First-principles data

[r²SCAN] Ti5Si3 in P63/mcm, Mg on Si's site: atomic magnetic moment of magnesium = 0 μB, defect relaxation volume = 7.8 Å³, shortest magnesium-titanium distance = 2.67 Å, shortest magnesium-silicon distance = 2.92 Å